We ran GGA-PBE on CoFe3B4 (Pm, monoclinic) (uniaxially strained by -2% along [001]) and found that its distance from boron to the furthest atom in its first coordination sphere is 1.816 angstrom and its average Poisson strain is 0.655 %.
We ran GGA-PBEsol on Co2MoB4 (Immm, orthorhombic) ((010) in-plane biaxial strain of -3%) and found that its distance from boron to the furthest atom in its first coordination sphere is 2.044 angstrom and its lattice strain perpendicular to the (010) planes is 2.235 %.
When Ga2B3N3As2 (Cm, monoclinic) (pressurized to 4 GPa) is calculated with GGA-PBE, the distance from boron to the furthest atom in its first coordination sphere is 1.672 angstrom and the volumetric change is -2.439 %.
When CoFeB (Pbcm, orthorhombic) (uniaxially strained by +0.75% along [001]) is calculated with GGA-PBE, the distance from boron to the furthest atom in its first coordination sphere is 2.179 angstrom and the average Poisson strain is -0.222 %.